Relaxed structures from a DFT study of Cr on Si's site at the C core of the basal 30° Shockley partial in SiC (P63mc)

They can include metastable forms and reference structures, such as a clean host or a free molecule. Learned potentials proposed many of the starting structures, and made any amorphous part.

The defect in the dipole's cell (C448CrSi447, net moment 2 μB), relaxed in r2SCAN:
896
Lattice="19.1785 -20.1684 -0.681 18.2296 20.1684 0.7312 0 0 12.3107" pbc="T T T"
Si 11.862 0.267 0.028
Si 20.817 -2.199 0.131
C 15.395 -0.329 0.082
C 17.269 -17.957 0.193
Si 20.834 -17.332 0.199
C 20.897 -5.353 0.241
Si 19.105 -4.729 0.227
C 19.052 -2.834 0.155
C 24.432 -2.8 0.184
Si 15.49 -2.219 0.187
Si 26.208 -2.137 0.197
C 15.552 -15.435 0.286
C 20.887 -15.442 0.252
Si 19.113 -14.809 0.261
C 19.141 -12.913 0.291
C 24.5 -12.924 0.318
Si 15.585 -12.289 0.324
Si 20.925 -12.289 0.293
C 15.592 -10.404 0.324
C 20.932 -10.398 0.303
Si 17.369 -9.772 0.301
Si 22.714 -9.762 0.325
C 17.362 -7.879 0.283
C 22.706 -7.86 0.318
Si 15.582 -7.261 0.296
Si 20.918 -7.244 0.283
C 15.562 -5.375 0.267
Si 13.781 -4.756 0.305
Si 24.473 -4.696 0.278
C 13.74 -2.861 0.267
Si 10.245 -2.318 0.314
C 13.806 -12.904 0.363
C 10.257 -10.392 0.425
C 26.288 -10.402 0.387
Si 12.037 -9.775 0.373
C 12.033 -7.893 0.352
Si 10.253 -7.287 0.413
Si 26.285 -7.211 0.394
C 10.249 -5.414 0.415
C 26.28 -5.299 0.359
Si 28.071 -9.767 0.454
C 28.067 -7.855 0.479
Si 8.478 -4.786 0.493
Si 29.895 -4.699 0.545
C 8.482 -2.903 0.534
C 31.673 -5.35 0.598
C 29.94 -2.801 0.604
Cr 8.703 0.258 0.634
C 3.219 -2.845 0.667
Si 4.998 -2.222 0.65
Si 31.753 -2.192 0.691
C 5.072 -0.328 0.752
C 31.88 -0.297 0.838
Si 3.324 0.312 0.779
Si 35.42 0.321 0.839
Si 30.142 0.344 0.911
C 3.425 2.203 0.879
C 8.851 2.174 1.041
C 30.202 2.242 1.026
Si 7.043 2.792 0.953
Si 33.739 2.845 0.962
C 7.085 4.692 1.005
Si 5.3 5.342 0.97
Si 7.111 7.862 1.045
Si 28.48 2.971 1.142
Si 10.699 5.3 1.131
Si 32.017 5.374 1.069
C 10.69 7.214 1.129
C 28.49 4.827 1.162
Si 26.71 5.42 1.24
C 26.708 7.297 1.231
Si 12.473 7.854 1.209
Si 28.488 7.903 1.171
C 12.465 9.754 1.218
Si 24.926 10.398 1.226
C 24.928 12.279 1.221
Si 12.472 12.923 1.25
C 24.998 2.252 1.315
C 12.498 4.685 1.262
C 23.182 4.752 1.321
Si 16.078 5.35 1.329
Si 21.404 5.372 1.342
C 16.053 7.246 1.285
C 21.384 7.264 1.309
Si 17.828 7.876 1.305
Si 23.154 7.896 1.284
C 17.818 9.765 1.293
C 23.149 9.776 1.265
Si 14.249 10.39 1.263
Si 19.597 10.399 1.292
C 14.253 12.291 1.283
C 19.603 12.292 1.299
Si 17.828 12.915 1.309
Si 23.158 12.907 1.269
C 17.852 14.805 1.34
C 23.173 14.79 1.3
Si 16.081 15.438 1.34
Si 21.41 15.431 1.337
Si 25.073 0.352 1.436
C 14.341 2.191 1.422
C 19.706 2.216 1.427
Si 12.526 2.788 1.356
Si 17.918 2.837 1.426
Si 23.223 2.864 1.371
C 17.866 4.726 1.358
C 16.132 17.334 1.401
Si 17.922 17.964 1.419
C 23.342 -0.297 1.525
Si 19.807 0.32 1.533
C 18.001 19.859 1.498
C 18.059 -0.322 1.572
Si 14.447 0.299 1.593
C 19.93 -17.959 1.723
Si 18.166 -17.328 1.741
C 16.393 -2.846 1.726
C 21.73 -2.822 1.693
Si 18.15 -2.21 1.682
Si 23.501 -2.182 1.688
C 12.651 -0.349 1.681
C 18.215 -15.439 1.795
Si 16.446 -14.805 1.824
Si 21.79 -14.813 1.801
C 21.818 -12.914 1.831
Si 18.251 -12.29 1.835
C 18.26 -10.401 1.839
Si 20.038 -9.767 1.839
C 14.694 -7.881 1.844
C 20.03 -7.871 1.824
Si 18.247 -7.253 1.815
C 18.225 -5.365 1.778
C 23.581 -5.334 1.819
Si 16.441 -4.739 1.788
Si 21.782 -4.718 1.774
C 27.207 -2.721 1.816
Si 12.824 -2.232 1.797
C 16.471 -12.913 1.854
Si 12.924 -12.276 1.913
Si 23.605 -12.292 1.854
C 12.928 -10.398 1.904
C 23.609 -10.395 1.871
Si 14.702 -9.772 1.865
Si 25.393 -9.759 1.916
C 25.388 -7.847 1.922
Si 12.913 -7.266 1.879
Si 23.597 -7.23 1.862
C 12.893 -5.378 1.861
Si 11.112 -4.756 1.935
Si 27.191 -4.654 1.904
C 11.062 -2.826 1.936
Si 9.364 -9.775 1.972
C 9.362 -7.899 1.958
Si 7.589 -7.277 2.019
Si 28.966 -7.223 2.036
C 7.597 -5.401 2.042
C 28.975 -5.318 2.052
Si 5.837 -4.751 2.104
Si 7.657 -2.255 2.122
Si 29.052 -2.159 2.145
Si 32.581 -4.722 2.161
C 5.872 -2.857 2.164
C 32.632 -2.825 2.229
Si 2.347 -2.208 2.217
Si 34.431 -2.201 2.268
C 7.777 -0.372 2.264
C 2.418 -0.313 2.297
Si 0.666 0.319 2.318
Si 6.006 0.293 2.29
Si 27.635 0.55 2.347
C 34.52 -0.306 2.367
Si 32.762 0.329 2.403
Si 4.339 2.824 2.438
C 29.274 -0.293 2.455
C 6.116 2.181 2.457
C 32.845 2.219 2.497
C 4.391 4.717 2.493
Si 9.792 2.75 2.65
Si 31.092 2.861 2.566
C 9.796 4.662 2.643
C 31.125 4.75 2.614
Si 8 5.315 2.568
C 8.008 7.226 2.59
C 27.62 2.368 2.705
Si 29.37 5.418 2.694
C 29.377 7.295 2.702
Si 9.793 7.852 2.658
C 9.787 9.757 2.683
Si 11.57 10.394 2.748
Si 25.852 2.917 2.824
C 25.827 4.791 2.797
Si 13.396 5.331 2.803
Si 24.054 5.396 2.844
C 13.376 7.232 2.764
C 24.043 7.281 2.82
Si 15.155 7.867 2.812
Si 20.494 7.884 2.846
Si 25.818 7.903 2.776
C 15.144 9.76 2.808
C 20.486 9.77 2.829
C 25.815 9.776 2.757
Si 16.926 10.395 2.83
Si 22.262 10.402 2.809
C 11.57 12.301 2.774
C 16.932 12.291 2.843
C 22.267 12.29 2.81
Si 15.153 12.916 2.832
Si 20.495 12.915 2.839
C 11.611 2.142 2.902
C 22.356 2.23 2.929
Si 15.24 2.824 2.95
C 15.192 4.714 2.869
C 20.527 4.736 2.893
Si 18.746 5.361 2.89
C 18.721 7.255 2.851
C 15.178 14.808 2.863
C 20.516 14.801 2.87
Si 18.749 15.436 2.889
C 18.794 17.33 2.947
C 26.054 -0.247 2.99
Si 22.446 0.335 3.045
C 17.038 2.206 2.974
Si 20.577 2.847 2.951
C 15.401 -0.334 3.124
C 20.699 -0.311 3.091
Si 17.148 0.31 3.084
C 19.05 -2.834 3.235
Si 20.815 -2.199 3.211
C 17.269 -17.957 3.271
Si 20.833 -17.331 3.276
C 20.886 -15.441 3.33
Si 19.112 -14.808 3.339
C 15.562 -5.376 3.341
C 20.896 -5.353 3.32
Si 19.104 -4.729 3.305
C 13.741 -2.866 3.323
C 24.448 -2.787 3.261
Si 15.49 -2.222 3.252
Si 26.236 -2.118 3.28
Si 11.788 0.258 3.289
C 15.553 -15.434 3.363
C 13.806 -12.904 3.44
C 19.14 -12.913 3.369
C 24.499 -12.921 3.395
Si 15.585 -12.288 3.4
Si 20.925 -12.289 3.371
C 15.592 -10.404 3.398
C 20.932 -10.398 3.381
Si 12.037 -9.775 3.449
Si 17.369 -9.772 3.378
Si 22.713 -9.763 3.403
C 12.033 -7.893 3.429
C 17.362 -7.879 3.359
C 22.705 -7.862 3.396
Si 15.582 -7.261 3.373
Si 20.918 -7.244 3.362
C 26.282 -5.299 3.435
Si 13.782 -4.758 3.377
Si 24.479 -4.69 3.355
C 10.257 -10.39 3.503
C 26.288 -10.402 3.465
Si 28.071 -9.767 3.532
Si 10.253 -7.287 3.481
Si 26.285 -7.211 3.47
C 10.248 -5.416 3.485
C 28.067 -7.854 3.556
Si 8.476 -4.791 3.581
Si 29.893 -4.7 3.627
C 8.474 -2.918 3.644
Si 10.226 -2.314 3.588
C 31.672 -5.35 3.676
C 3.218 -2.844 3.74
C 29.936 -2.803 3.695
Si 4.996 -2.219 3.722
Si 31.748 -2.187 3.776
C 5.068 -0.324 3.805
Si 3.32 0.314 3.842
C 31.86 -0.293 3.934
Si 8.59 0.271 3.86
Si 35.422 0.321 3.917
Si 30.102 0.352 4.006
C 3.423 2.204 3.955
Si 7.034 2.807 4.033
Si 33.739 2.846 4.039
Si 5.298 5.346 4.048
C 8.813 2.146 4.103
C 30.205 2.24 4.11
C 7.081 4.699 4.083
Si 32.018 5.374 4.146
Si 7.111 7.863 4.123
C 10.216 -0.505 4.158
Si 28.474 2.927 4.229
C 28.486 4.802 4.244
Si 10.703 5.307 4.209
C 10.692 7.218 4.208
Si 28.487 7.906 4.249
C 12.505 4.692 4.335
Si 26.712 5.414 4.318
C 26.709 7.294 4.308
Si 12.475 7.856 4.287
C 12.466 9.756 4.296
C 23.15 9.776 4.342
Si 14.25 10.391 4.341
Si 24.926 10.399 4.303
C 24.929 12.281 4.297
Si 12.472 12.923 4.328
Si 23.158 12.909 4.344
C 24.998 2.261 4.389
Si 12.541 2.799 4.429
Si 23.224 2.865 4.446
C 17.865 4.725 4.436
C 23.182 4.753 4.398
Si 16.077 5.349 4.407
Si 21.405 5.373 4.419
C 16.052 7.246 4.363
C 21.384 7.265 4.387
Si 17.828 7.876 4.383
Si 23.154 7.896 4.361
C 17.818 9.765 4.371
Si 19.597 10.399 4.37
C 14.253 12.292 4.361
C 19.603 12.292 4.377
Si 17.828 12.915 4.387
C 17.852 14.805 4.418
C 23.173 14.792 4.373
Si 16.081 15.438 4.418
Si 21.409 15.431 4.413
Si 25.113 0.369 4.497
C 14.36 2.192 4.495
C 19.704 2.215 4.505
Si 17.916 2.835 4.504
C 16.132 17.333 4.479
Si 17.922 17.964 4.497
C 23.363 -0.289 4.586
Si 19.797 0.32 4.612
C 18.002 19.859 4.577
C 12.847 -0.366 4.741
C 18.041 -0.32 4.651
Si 14.537 0.298 4.657
C 19.932 -17.959 4.802
Si 18.166 -17.329 4.819
C 16.383 -2.843 4.804
C 21.734 -2.82 4.768
Si 18.143 -2.209 4.76
Si 23.506 -2.174 4.761
C 18.215 -15.439 4.873
Si 16.446 -14.805 4.902
Si 21.788 -14.81 4.879
C 16.47 -12.912 4.932
C 21.817 -12.913 4.908
Si 18.251 -12.29 4.913
Si 23.606 -12.293 4.932
C 18.259 -10.401 4.917
C 23.61 -10.395 4.949
Si 14.707 -9.778 4.943
Si 20.038 -9.768 4.917
C 14.706 -7.894 4.921
C 20.029 -7.872 4.902
Si 18.246 -7.253 4.893
Si 23.598 -7.23 4.938
C 12.928 -5.42 4.938
C 18.222 -5.364 4.855
C 23.583 -5.334 4.893
Si 16.436 -4.738 4.866
Si 21.784 -4.716 4.85
C 27.198 -2.731 4.897
Si 12.874 -2.261 4.872
Si 12.924 -12.275 4.989
C 12.929 -10.397 4.981
Si 9.366 -9.772 5.05
Si 25.394 -9.759 4.994
C 9.364 -7.892 5.035
C 25.388 -7.847 4.999
Si 12.93 -7.287 4.957
Si 11.154 -4.838 5.01
Si 27.188 -4.658 4.983
C 11.167 -3.008 5.008
Si 7.588 -7.279 5.098
Si 28.965 -7.225 5.114
C 7.589 -5.406 5.122
C 28.973 -5.321 5.131
Si 5.828 -4.756 5.182
Si 32.583 -4.723 5.238
C 5.843 -2.869 5.243
Si 7.602 -2.25 5.198
Si 29.022 -2.148 5.224
C 32.637 -2.828 5.305
Si 2.352 -2.208 5.296
Si 34.433 -2.201 5.344
C 7.612 -0.356 5.31
C 2.432 -0.313 5.377
C 34.527 -0.306 5.442
Si 0.671 0.318 5.398
Si 5.925 0.304 5.377
C 29.162 -0.263 5.516
Si 32.774 0.331 5.472
C 6.1 2.19 5.534
Si 4.332 2.833 5.516
C 32.848 2.22 5.574
Si 31.096 2.863 5.641
C 4.387 4.722 5.571
Si 8.003 5.312 5.644
Si 9.801 2.745 5.699
C 9.799 4.657 5.712
C 31.127 4.751 5.691
C 8.009 7.224 5.668
Si 9.794 7.852 5.737
C 27.591 2.372 5.778
Si 29.372 5.42 5.763
C 13.375 7.231 5.843
C 29.378 7.296 5.776
C 9.787 9.757 5.761
C 25.816 9.778 5.834
Si 11.57 10.394 5.826
C 10.246 -0.516 5.9
Si 25.837 2.928 5.899
C 15.191 4.714 5.95
C 25.822 4.797 5.877
Si 13.395 5.328 5.884
Si 24.051 5.4 5.922
C 18.722 7.255 5.928
C 24.042 7.284 5.898
Si 15.155 7.866 5.891
Si 20.494 7.884 5.923
Si 25.818 7.903 5.852
C 15.144 9.759 5.886
C 20.486 9.77 5.907
Si 16.926 10.394 5.907
Si 22.262 10.402 5.886
C 11.569 12.301 5.852
C 16.932 12.291 5.921
C 22.268 12.291 5.887
Si 15.153 12.915 5.91
Si 20.496 12.915 5.917
C 15.179 14.807 5.941
C 20.518 14.802 5.948
C 25.947 -0.285 6.046
C 11.64 2.155 5.957
C 22.36 2.229 6.006
Si 15.238 2.824 6.03
Si 20.579 2.847 6.028
C 20.529 4.735 5.97
Si 18.747 5.361 5.967
Si 18.75 15.436 5.967
C 18.797 17.331 6.025
Si 22.457 0.335 6.112
Si 27.59 0.553 6.141
C 17.037 2.206 6.056
C 15.398 -0.331 6.235
C 20.707 -0.311 6.163
Si 11.872 0.265 6.195
Si 17.147 0.311 6.182
C 17.269 -17.957 6.349
C 19.052 -2.834 6.31
C 24.432 -2.8 6.34
Si 15.493 -2.22 6.342
Si 20.817 -2.199 6.286
Si 20.834 -17.332 6.355
C 15.552 -15.435 6.441
C 20.887 -15.442 6.408
Si 19.113 -14.809 6.417
C 19.141 -12.913 6.447
Si 20.925 -12.289 6.449
C 17.362 -7.88 6.438
Si 20.918 -7.244 6.439
C 15.563 -5.376 6.422
C 20.897 -5.353 6.396
Si 19.105 -4.729 6.382
Si 24.473 -4.696 6.434
C 13.745 -2.865 6.42
Si 26.208 -2.137 6.352
C 13.806 -12.904 6.518
C 24.502 -12.926 6.473
Si 15.585 -12.289 6.48
C 15.593 -10.404 6.479
C 20.932 -10.398 6.459
C 26.288 -10.403 6.543
Si 12.037 -9.776 6.528
Si 17.369 -9.772 6.457
Si 22.714 -9.762 6.481
C 12.033 -7.894 6.508
C 22.706 -7.861 6.474
Si 15.583 -7.262 6.451
Si 26.285 -7.211 6.549
C 26.28 -5.299 6.515
Si 13.783 -4.758 6.46
Si 10.251 -2.322 6.483
C 10.257 -10.392 6.58
Si 28.071 -9.767 6.61
C 28.066 -7.855 6.635
Si 10.253 -7.288 6.567
C 10.249 -5.417 6.569
Si 8.479 -4.787 6.647
Si 29.895 -4.699 6.7
C 8.488 -2.909 6.687
C 31.673 -5.35 6.753
C 3.219 -2.845 6.823
C 29.94 -2.801 6.76
Si 4.997 -2.221 6.807
Si 31.753 -2.192 6.846
Si 8.669 0.248 6.753
C 5.071 -0.327 6.91
Si 3.323 0.312 6.938
C 31.88 -0.297 6.993
Si 35.42 0.321 6.996
C 3.425 2.203 7.035
Si 30.142 0.344 7.066
Si 7.051 2.787 7.102
Si 33.739 2.845 7.118
Si 5.303 5.338 7.125
C 8.85 2.115 7.155
C 30.202 2.242 7.181
C 7.091 4.685 7.158
Si 32.017 5.374 7.225
Si 7.112 7.861 7.201
Si 28.48 2.971 7.297
C 28.49 4.827 7.318
Si 10.7 5.298 7.286
C 10.691 7.213 7.285
Si 28.488 7.903 7.326
C 12.499 4.685 7.417
Si 26.71 5.42 7.395
C 16.053 7.246 7.441
C 26.708 7.297 7.386
Si 12.473 7.854 7.365
Si 23.154 7.896 7.439
C 12.465 9.755 7.374
C 17.818 9.765 7.448
C 23.149 9.775 7.42
Si 14.249 10.39 7.419
Si 19.597 10.399 7.448
Si 24.926 10.398 7.381
C 14.253 12.291 7.439
C 24.928 12.279 7.375
Si 12.472 12.923 7.405
Si 23.158 12.908 7.423
C 24.998 2.252 7.47
Si 12.528 2.787 7.509
Si 23.223 2.864 7.526
C 17.866 4.726 7.514
C 23.182 4.752 7.477
Si 16.078 5.35 7.484
Si 21.404 5.372 7.497
C 21.384 7.264 7.465
Si 17.829 7.876 7.46
C 19.603 12.292 7.455
Si 17.828 12.915 7.464
C 17.852 14.805 7.496
C 23.173 14.791 7.454
Si 16.081 15.438 7.495
Si 21.41 15.431 7.492
Si 25.073 0.352 7.592
C 14.344 2.19 7.576
C 19.707 2.216 7.582
Si 17.919 2.837 7.581
C 16.131 17.334 7.557
Si 17.921 17.964 7.575
C 18.06 -0.322 7.726
C 23.342 -0.297 7.68
Si 14.459 0.298 7.748
Si 19.808 0.32 7.688
C 18.001 19.859 7.655
C 21.729 -2.823 7.848
Si 18.151 -2.21 7.837
Si 23.501 -2.182 7.843
C 12.674 -0.355 7.834
C 19.931 -17.959 7.88
Si 18.167 -17.329 7.897
C 18.226 -5.365 7.933
Si 16.442 -4.74 7.943
Si 21.782 -4.718 7.929
C 16.394 -2.847 7.881
C 18.215 -15.439 7.95
Si 16.446 -14.806 7.98
Si 21.793 -14.815 7.956
C 16.471 -12.913 8.01
C 21.819 -12.916 7.986
Si 18.252 -12.29 7.99
Si 23.607 -12.294 8.009
C 18.26 -10.402 7.995
C 23.61 -10.396 8.026
Si 14.703 -9.773 8.02
Si 20.039 -9.768 7.994
C 14.696 -7.882 7.999
C 20.031 -7.872 7.98
Si 12.915 -7.269 8.034
Si 18.248 -7.253 7.97
Si 23.597 -7.23 8.017
C 12.897 -5.383 8.016
C 23.581 -5.334 7.975
C 27.207 -2.721 7.972
Si 12.832 -2.238 7.951
Si 12.924 -12.276 8.068
C 12.928 -10.399 8.059
Si 9.364 -9.777 8.127
Si 25.394 -9.76 8.072
C 9.362 -7.902 8.112
C 25.387 -7.848 8.077
Si 11.117 -4.766 8.089
Si 27.191 -4.654 8.06
C 11.074 -2.845 8.088
Si 7.589 -7.279 8.174
Si 28.965 -7.224 8.191
C 7.597 -5.405 8.195
C 28.975 -5.318 8.208
Si 5.838 -4.752 8.259
Si 32.581 -4.722 8.316
C 5.876 -2.858 8.319
Si 7.665 -2.262 8.268
Si 29.051 -2.159 8.3
C 7.825 -0.37 8.345
C 32.632 -2.825 8.384
Si 2.347 -2.209 8.373
Si 34.431 -2.201 8.423
Si 6.027 0.285 8.438
C 2.42 -0.314 8.454
C 34.52 -0.306 8.523
Si 0.667 0.319 8.475
Si 27.635 0.549 8.503
C 29.274 -0.293 8.611
Si 32.762 0.329 8.559
C 6.128 2.173 8.609
Si 4.346 2.819 8.591
C 4.395 4.712 8.648
C 32.845 2.219 8.652
Si 31.092 2.861 8.722
Si 8.002 5.308 8.722
C 8.008 7.221 8.745
Si 9.786 2.725 8.784
C 9.793 4.644 8.789
C 31.125 4.75 8.77
Si 29.37 5.418 8.849
Si 9.793 7.85 8.813
C 9.787 9.756 8.838
C 27.62 2.368 8.86
C 13.376 7.232 8.919
C 29.377 7.295 8.857
Si 25.818 7.902 8.931
C 25.815 9.776 8.912
Si 11.569 10.393 8.904
C 11.569 12.301 8.929
C 11.614 2.135 9.049
Si 25.852 2.917 8.979
C 15.192 4.714 9.024
C 20.528 4.736 9.048
C 25.827 4.79 8.952
Si 13.396 5.33 8.958
Si 18.746 5.361 9.045
Si 24.054 5.396 8.999
C 18.721 7.255 9.006
C 24.043 7.281 8.975
Si 15.155 7.866 8.968
Si 20.494 7.884 9.001
C 15.144 9.759 8.964
C 20.486 9.77 8.985
Si 16.926 10.394 8.985
Si 22.262 10.402 8.964
C 16.932 12.291 8.998
C 22.267 12.29 8.965
Si 15.153 12.915 8.987
Si 20.495 12.914 8.994
C 15.178 14.808 9.019
C 20.516 14.801 9.026
Si 18.749 15.436 9.044
C 26.054 -0.247 9.145
C 17.04 2.206 9.129
C 22.357 2.23 9.085
Si 15.242 2.824 9.104
Si 20.577 2.847 9.107
C 18.795 17.33 9.103
C 20.699 -0.311 9.246
Si 17.152 0.31 9.241
Si 22.446 0.335 9.201
C 15.407 -0.334 9.281
C 17.269 -17.957 9.426
Si 20.837 -17.334 9.431
C 19.05 -2.834 9.391
C 24.448 -2.787 9.416
Si 15.493 -2.223 9.408
Si 20.815 -2.199 9.367
Si 26.236 -2.118 9.436
Si 11.807 0.25 9.425
C 15.553 -15.434 9.518
C 20.888 -15.443 9.485
Si 19.114 -14.81 9.494
C 19.141 -12.914 9.524
Si 20.926 -12.29 9.526
C 20.932 -10.398 9.536
Si 17.369 -9.773 9.534
C 17.362 -7.88 9.514
Si 15.583 -7.262 9.528
Si 20.918 -7.244 9.517
C 15.564 -5.377 9.497
C 20.896 -5.354 9.475
Si 13.784 -4.76 9.533
Si 19.104 -4.729 9.461
Si 24.479 -4.69 9.511
C 13.745 -2.868 9.479
C 13.806 -12.904 9.596
C 24.5 -12.925 9.551
Si 15.585 -12.289 9.556
C 15.593 -10.405 9.554
C 26.288 -10.403 9.62
Si 12.037 -9.777 9.605
Si 22.714 -9.763 9.558
C 12.034 -7.895 9.585
C 22.705 -7.862 9.551
Si 10.254 -7.292 9.636
Si 26.285 -7.211 9.625
C 10.25 -5.423 9.639
C 26.282 -5.299 9.591
C 10.257 -10.391 9.658
Si 28.071 -9.768 9.687
C 28.067 -7.855 9.711
Si 8.478 -4.798 9.733
Si 10.238 -2.332 9.724
C 31.672 -5.351 9.832
Si 29.893 -4.7 9.783
C 8.481 -2.929 9.791
C 29.936 -2.803 9.85
C 3.22 -2.845 9.894
Si 5 -2.223 9.876
Si 31.748 -2.187 9.931
C 5.085 -0.328 9.955
Si 8.611 0.247 9.987
Si 3.331 0.311 9.996
C 31.86 -0.293 10.089
Si 35.422 0.321 10.073
C 3.43 2.201 10.109
Si 30.102 0.352 10.161
Si 7.042 2.796 10.188
Si 33.739 2.846 10.195
C 7.085 4.691 10.238
Si 5.301 5.341 10.203
C 10.244 -0.524 10.255
C 8.821 2.129 10.253
C 30.205 2.24 10.265
Si 32.018 5.374 10.302
Si 7.111 7.86 10.278
Si 28.474 2.927 10.384
C 28.486 4.802 10.399
Si 10.7 5.296 10.359
C 10.691 7.211 10.361
Si 12.473 7.853 10.442
Si 28.487 7.905 10.404
C 24.998 2.261 10.544
C 12.504 4.688 10.488
Si 26.712 5.414 10.473
C 16.052 7.245 10.519
C 21.384 7.265 10.542
C 26.709 7.294 10.463
Si 17.828 7.876 10.538
Si 23.154 7.896 10.516
C 12.465 9.753 10.452
C 17.818 9.765 10.526
C 23.15 9.776 10.497
Si 14.249 10.39 10.496
Si 19.597 10.399 10.525
Si 24.927 10.399 10.458
C 14.253 12.291 10.516
C 19.603 12.292 10.533
C 24.929 12.28 10.452
Si 12.472 12.923 10.483
Si 17.828 12.915 10.542
Si 23.158 12.907 10.499
C 23.174 14.79 10.527
C 14.36 2.192 10.649
Si 12.54 2.796 10.579
Si 23.224 2.865 10.601
C 17.865 4.725 10.592
C 23.182 4.753 10.554
Si 16.076 5.348 10.562
Si 21.405 5.373 10.575
C 17.853 14.804 10.574
Si 16.081 15.438 10.573
Si 21.41 15.431 10.567
C 16.133 17.333 10.634
C 23.363 -0.289 10.741
Si 25.113 0.369 10.652
C 19.704 2.215 10.661
Si 17.916 2.835 10.66
Si 17.922 17.964 10.652
C 18.002 19.859 10.732
C 18.042 -0.32 10.808
Si 14.54 0.299 10.812
Si 19.797 0.32 10.768
C 21.734 -2.82 10.923
Si 18.143 -2.209 10.916
Si 23.506 -2.174 10.916
C 12.852 -0.364 10.891
C 19.934 -17.96 10.956
Si 18.167 -17.33 10.974
C 18.216 -15.44 11.028
Si 21.79 -14.812 11.034
Si 18.246 -7.253 11.048
C 18.222 -5.364 11.011
C 23.583 -5.334 11.049
Si 16.436 -4.738 11.022
Si 21.784 -4.716 11.006
C 16.383 -2.843 10.961
Si 12.873 -2.261 11.025
Si 16.446 -14.806 11.058
C 16.47 -12.912 11.088
C 21.817 -12.914 11.064
Si 12.924 -12.275 11.145
Si 18.251 -12.29 11.068
Si 23.606 -12.293 11.087
C 12.929 -10.398 11.137
C 18.259 -10.402 11.072
C 23.61 -10.396 11.104
Si 14.708 -9.778 11.098
Si 20.038 -9.768 11.072
Si 25.394 -9.759 11.149
C 14.706 -7.895 11.077
C 20.029 -7.872 11.057
Si 12.931 -7.289 11.112
Si 23.598 -7.23 11.093
C 12.929 -5.422 11.094
Si 27.188 -4.658 11.138
C 27.197 -2.731 11.053
Si 9.366 -9.772 11.206
C 9.365 -7.893 11.192
C 25.388 -7.847 11.154
Si 11.155 -4.844 11.164
C 11.169 -3.017 11.157
Si 7.588 -7.28 11.254
Si 28.965 -7.225 11.269
C 7.59 -5.407 11.277
C 28.973 -5.322 11.286
Si 5.827 -4.76 11.337
Si 7.603 -2.265 11.341
Si 32.583 -4.723 11.393
C 5.841 -2.876 11.398
Si 29.022 -2.148 11.379
C 7.619 -0.393 11.407
C 32.637 -2.828 11.46
Si 2.354 -2.209 11.45
Si 34.433 -2.201 11.5
C 2.437 -0.313 11.528
Si 5.946 0.299 11.536
C 34.527 -0.306 11.597
Si 0.674 0.317 11.551
Si 32.774 0.331 11.627
C 29.162 -0.263 11.672
C 6.108 2.185 11.691
C 32.848 2.22 11.729
Si 4.336 2.829 11.672
C 4.389 4.719 11.726
Si 31.096 2.863 11.796
C 31.127 4.751 11.846
Si 8.001 5.31 11.799
C 8.008 7.222 11.823
C 10.263 -0.541 11.937
C 27.591 2.372 11.933
Si 9.803 2.733 11.855
C 9.796 4.652 11.867
Si 29.372 5.42 11.918
C 29.377 7.296 11.932
Si 9.793 7.85 11.891
C 9.787 9.756 11.916
C 25.822 4.797 12.032
Si 13.393 5.326 12.039
C 13.374 7.229 11.998
Si 15.154 7.865 12.046
Si 25.818 7.903 12.008
C 15.144 9.759 12.041
C 25.816 9.778 11.989
Si 11.57 10.393 11.981
Si 22.262 10.402 12.041
C 11.569 12.3 12.007
C 22.268 12.291 12.043
C 11.641 2.157 12.112
Si 25.837 2.928 12.054
C 15.19 4.713 12.105
C 20.529 4.735 12.125
Si 18.747 5.361 12.123
Si 24.051 5.4 12.077
C 18.722 7.255 12.083
C 24.042 7.284 12.053
Si 20.494 7.884 12.079
C 20.486 9.77 12.062
Si 16.926 10.394 12.063
C 16.932 12.291 12.076
Si 15.153 12.915 12.065
Si 20.496 12.915 12.072
C 15.179 14.807 12.096
C 20.518 14.802 12.103
Si 18.75 15.436 12.122
C 25.947 -0.285 12.201
C 17.036 2.206 12.212
C 22.36 2.23 12.162
Si 15.236 2.824 12.185
Si 20.579 2.847 12.184
C 18.798 17.331 12.18
C 20.707 -0.311 12.319
Si 17.145 0.311 12.339
Si 22.457 0.335 12.268
Si 27.59 0.553 12.297
